Calculated properties

When the reaction Si2H6* → SiH3SiH2* + H* on Si-terminated CoSi2(111) precovered with 2.7 Me-amd per nm² (1.49 nm² cell, Me-amd: N,N'-dimethylacetamidinate) is calculated with RPBE//rev-vdW-DF2 (remark: the layer rearranges into a lower form than its reference; the layer rearranges into a higher form than its reference, and a lower one may exist; the layer has a lower arrangement that the search missed), the reverse activation barrier from the separately adsorbed products is 0.83 eV.